Formula; Symmetry; Case; Method; Remark; Result
[SiO(OH)3]− in water; -; tetrahedral, spin multiplicity 1; ωB97M-V/SMD//B3LYP-D4 with no outer waters; -; "IAO charge on Si 1.86 e; mean IAO charge of the hydroxo ligands -0.54 e; IAO partial charge on the oxo oxygen -1.24 e; highest IAO charge on any H atom 0.410 e"
HfZrO4; Pc; F on O's site next to N on O's site, an ordered alloy, in its lowest form at each charge; r2SCAN meta-GGA; not checked against measurements; "defect relaxation volume for q = 0 2.2 Å3; dE_f/dε for biaxial strain in the (001) plane, tension positive, q = 0 -24 meV/%; strain derivative of the defect formation energy under uniaxial tension along [100], charge state 0 2 meV/%"